Calculated properties

* SiI3At in Pmn21, at 2 GPa: r2SCAN+D3(BJ) volume 37.5 Å^3/atom